DFT results

Crystal, System, Theory, Remark, Ground-state intrinsic atomic orbital charge q_IAO of C [e]
SiO2 on the polar faces of 4H-SiC, C atom (bonded to 1 Cl at 1.77 Å and 3 Si at 1.87 to 1.88 Å; bonded to the added Cl; 1.0 Å into the 4H-SiC from the interface at the C face (000-1) of 4H-SiC) at a C dangling bond (backed by three Si) with added Cl (charge 0; 0.1 Å into the 4H-SiC from the interface at the C face (000-1) of 4H-SiC) in a stack, HSE, one small model of the interface, -0.80